First-principles data

formula, system, method, remark, "net atomic charge of Cu from Bader analysis, defect charge state +4 [e]"
ferroelectric LiTaO3, Cu(Ta), DFT (r2SCAN), this charge state isn't settled, 1.45